First-principles data

MnRu2PtNi4 intermetallic in P4/mmm (same cell size and shape as MnCo2PtNi4) was studied in SevenNet-0 (machine-learned potential), where its C44 equals 106.7 GPa, its Poisson's ratio (Hill) equals 0.376, its polycrystalline longitudinal sound velocity equals 6.008 km/s, its aggregate shear-wave velocity VS equals 2.679 km/s and its elastic Debye temperature θD equals 395.5 K. BaLaTi2O5 in P4/mmm was studied in SevenNet-l3i5 (machine-learned potential), where its C44 equals 55.60 GPa, its Poisson's ratio (Hill) equals 0.286, its polycrystalline longitudinal sound velocity equals 6.000 km/s, its aggregate shear-wave velocity VS equals 3.282 km/s and its elastic Debye temperature θD equals 455.0 K.